First-principles data

When CdZnRu4Y6 (P4/mmm) (uniaxial strain ε = -0.75% along [001]) is calculated with r²SCAN, the density of states within about 0.4 eV of the Fermi level is 0.601 states/eV per atom and the uniaxial stress, positive in tension is -0.521 GPa.